Task: estimate the DFT-PBEsol result for Ga₅IrZr₃ [P6̄2m, no. 189].
Answer: bulk modulus B0 141 GPa

Q: What does DFT-PBEsol give for LaZnAl3 [I-4m2]?
A: The bulk modulus B0 is 75 GPa.

Task: estimate the DFT-PBEsol result for Al₅AuLa [P4/mmm, no. 123].
Answer: bulk modulus B0 81 GPa

Q: What does DFT-PBEsol give for Cu₃AuO₂ [P2, no. 3]?
A: The bulk modulus B0 is 127 GPa.